Simulation summary

r²SCAN gives an O atom (bonded to 1 In, 1 Ga and 2 Zn; 3.98 Å from the defect) at interstitial H (charge +1; as a hydroxyl; nearest metals Zn at 2.3 Å, Ga at 2.4 Å, Zn at 2.8 Å, Zn at 2.9 Å and Zn at 3.1 Å) in amorphous InGaZnO4 of low density (5.53 g/cm³) (remark: such values missed their lab check; a learned potential made the glass; the sign means little, as η is near 1) a ¹⁷O C_Q of -2.52 MHz and an asymmetry parameter η of the electric field gradient tensor of 0.90.